Compound; Space group; Case; Theory; Remark; E_surf [J/m2]; observed
B20 ruthenium monosilicide(001) slab; -; 7.0 Å thick film; MACE-MPA-0 (machine-learned potential); -; 2.06; -
ordered Ga₀.₅In₀.₅As₀.₅Sb₀.₅(11-20) slab; P3m1, trigonal; 8.6 Å thick film; DFT (PBE); doubtful: it includes the strain energy of another functional's geometry; 0.39; -
Rb₄IrAuC₄(11-20) slab; P-3m1, trigonal; 11.0 Å thick film; PET-MAD-S 1.6 (machine-learned potential); -; 0.32; -
orthorhombic platinum silicide(010) slab; -; 7.3 Å thick film; DFT-LDA; doubtful: it includes the strain energy of another functional's geometry; 1.74; -
HfW; Pm-3m; (110) surface, 11.6 Å film; DFT (PBE); doubtful: it includes the strain energy of another functional's geometry; 2.14; -
Mn₂SbBi(11-20) slab; P-6m2, hexagonal; 6.3 Å thick film; PW91; doubtful: it includes the strain energy of another functional's geometry; 0.89; -
HfCoNiSi₂(100) slab; I-4m2, tetragonal; 7.4 Å thick film; DFT-LDA; doubtful: it includes the strain energy of another functional's geometry; 2.85; -
CSi₃(11-20) slab; R3m, rhombohedral; 6.8 Å thick film; PBE+D3; doubtful: it includes the strain energy of another functional's geometry; 1.12; -
niobium monocarbide (NbC); P6₃/mmc, hexagonal; (10-10) facet, 8.1 Å thick film; r2SCAN meta-GGA; -; 2.60; NbC (Fm-3m): mean surface energy = 2.35 J/m²
cobalt antimony sulfide (CoSbS); P2₁3, cubic; (001) facet, 5.8 Å thick film; DFT (PBE); -; 0.70; -
MoRuN₂(100) slab; Pnnm, orthorhombic; 7.4 Å thick film; PET-MAD-S 1.6 (machine-learned potential); -; 1.30; -
ordered SnS₀.₅Se₀.₅(100) slab; Pmn2₁, orthorhombic; 4.1 Å thick film; DFT-LDA; doubtful: it includes the strain energy of another functional's geometry; 0.39; -